| formula | symmetry | case | functional | remark | result |
|---|---|---|---|---|---|
| wurtzite AlN | P63mc | Au on Al's site, charge 0, spin 1, about C1 symmetry, nucleus: Al with 4 N at 1.86 to 1.89 Å, 3.25 Å from the atom with the most spin | r2SCAN on HSE06 geometries | the isotropic part lacks core polarization | isotropic ²⁷Al hyperfine coupling a -8.04 MHz; axial ²⁷Al hyperfine coupling b (A∥ = a + 2b) 0.23 MHz |
| Sn substituting for Al at the Σ5 (310)[001] symmetric tilt grain boundary in CsCl-type IrAl | - | one solute atom per 0.85 nm² | RPBE | not checked against measurements | Rice-Wang change in the work of separation per solute atom (negative if embrittling) (solute at its most stable site on either fracture surface) -1.27 eV |
| reaction Mo((CH3)3CN)2Cl2* → Mo((CH3)3CN)2Cl* + Cl* on Mo(110) precovered with 3.4 C2H5 per nm² | - | 1.75 nm² cell | rev-vdW-DF2 | the saddle has no imaginary mode on a rigid slab | Mo-Cl distance in the transition state (breaking bond) 3.81 Å; net Bader charge on the adsorbate in the transition state -1.91 e; zero-point correction to the forward barrier 0.01 eV |
| cluster of 5 Co atoms on the bare GaN(10-10) surface | - | lowest form found, unreacted with the surface | rev-vdW-DF2 | the same calculation in r2SCAN+rVV10 missed its lab check; the intact adatom is only metastable; its magnetic state differs between methods | binding energy per atom against isolated adatoms (positive if bound) 0.99 eV; energy to detach one atom as an isolated adatom 1.46 eV |
| alpha-Al2O3 | R-3c | hydrogen interstitial complexed with yttrium replacing aluminum (H(i)–Y(Al)), charge 0, spin 1/2, about C1 symmetry, nucleus: O with 3 Al at 1.83 to 1.96 Å, 1 H at 2.00 Å and 1 Y at 2.07 Å, 2.0 Å from the atom with the most spin | HSE06 | this charge is never the stable one | principal ¹⁷O hyperfine value (smallest in size) -38.8 MHz; principal ¹⁷O hyperfine value (middle in size) -38.9 MHz; principal ¹⁷O hyperfine value (largest in size) -63.8 MHz; core-polarization part of the isotropic ¹⁷O hyperfine coupling 5.78 MHz |
| MnP-type NiSi (101) twin boundary with Al in place of Si | - | 0.99 solute atoms per nm² | PBEsol + Landauer transport | the same calculation in r2SCAN missed its lab check on pure metals' clean boundaries; a lower structure may exist; may not be converged | specific resistance added to the clean boundary's 0.19 fΩ m²; specific resistance 1.80 fΩ m²; mean electron reflection probability 53.2 %; Landauer conductance per area 0.2958 ×10¹⁵ S/m² |
| OH on Se's site in free-standing monolayer SnSe (puckered) | - | - | HSE06 | - | most stable charge with Fermi level in mid gap 1 e; highest stable charge 1 e; lowest stable charge -1 e |
| hexagonal La2O3 | P-3m1 | silicon replacing lanthanum complexed with nitrogen replacing oxygen (SiLa–NO), charge -2, at a 6-fold site of O, C1 but nearly Cs symmetry | RPBE at r2SCAN's lattice | - | mean distance from Si to 2 O neighbours (for the defect's Si) 1.780 Å; bond length N-Si (at the defect) 1.822 Å |
| α-quartz SiO2 | - | sulfur replacing oxygen complexed with germanium replacing silicon (SO–GeSi), charge -1, spin 1/2, about C1 symmetry, nucleus: O with 2 Si at 1.60 to 1.62 Å, 4.24 Å from the atom with the most spin | r2SCAN on HSE06 geometries | a lower, rearranged state exists | quadrupole coupling eQVzz/h of ¹⁷O -4.78 MHz; net spin on the atom (in its Voronoi cell) 0.008 electrons |
| aqueous oxidation of the Si-H bond of Si-H on the dimer of a nine-atom cage cut from Si(100) and capped with H (a cluster model of silicon) by peracetic acid with HF | - | 3 further explicit waters, etchant at 1 mol/L, its parts already together, one-step oxidation | LC-ωPBE-D3(BJ)/SMD//B3LYP-D4 | this method missed its lab check; the change with temperature is unreliable | log10 of the Eyring rate per bond in s⁻¹ (80 °C, 1 mol/L of preassociated etchant) -10.8 |
| In-Ga-O in the amorphous phase (In:Ga at. ratio 1:5) | - | In atom (bonded to 5 O at 2.06 to 2.41 Å), defect-free, quenched sample 4 | HSE06 on r2SCAN geometries | such values missed their lab check, which had only other elements; a learned potential made the glass | quadrupole coupling C_Q of ¹¹⁵In 145 MHz |
| 3C-SiC | - | copper replacing silicon (CuSi), net spin 3 μB at charge 0 and 2 μB at charge -1 | r²SCAN | the spin is unsure; from an extrapolated curve; such barriers missed their lab check, and real ones can be far lower | classical capture barrier from the configuration-coordinate curves (electron capture at charge 0) 0.16 eV |
| initially bare Rh(111), after adsorbing 16.1 F per nm² | - | reaction HF(g) → F(surface) + 1/2 H2(g), 0.75 nm² cell | rev-vdW-DF2//r2SCAN+rVV10 | r2SCAN+rVV10 missed its lab check; a rebuilt layer, which a real surface needn't reach; r2SCAN+rVV10's magnetism here may be an artefact | mean reaction energy (from zero up to this coverage) 0.53 eV |
| Os | P63/mmc | unsupported 0.65-nm-thick nanosheet with (0001) faces, made, 3 atomic layers, with 7.7 F atoms/nm² adsorbed in an ordered layer on the top face, 300 K, current along [1-100] | r²SCAN | not checked against measurements | ballistic conductance per width 9.28 G₀/nm; ballistic conductance per cross-sectional area 1.11 ×10¹⁵ S/m²; ratio to the bulk's ballistic conductance per area 0.987; ratio to the bulk's conductivity (at the same constant relaxation time) 0.904; ratio to the clean film's ballistic conductance (along the same crystal direction) 0.765 |
| In-Zn-O in the amorphous phase (In:Zn at. ratio 1:3) | - | Zn atom (bonded to 4 O at 1.93 to 2.04 Å), defect-free, quenched sample 7 | HSE06 on r2SCAN geometries | such values missed their lab check; a learned potential made the glass | quadrupole coupling C_Q of ⁶⁷Zn 17.2 MHz |
| amorphous 3:1:1 indium-gallium-zinc oxide | - | O atom (bonded to 2 In and 1 Ga; 2.73 Å from the defect) at an O vacancy with one H 2.7 Å away (charge -1; as H on metal; the missing O was bonded to 4 In; the metals nearest to the vacant site are In at 1.9 Å, In at 2.3 Å, In at 2.6 Å, In at 2.7 Å and In at 2.8 Å) | HSE06 on r2SCAN geometries | such values missed their lab check; a learned potential made the glass; it may ionize in a larger cell; metals trap two of the electrons, and in HSE06 such forms are almost never as stable as charge +1 | quadrupole coupling C_Q of ¹⁷O 5.87 MHz |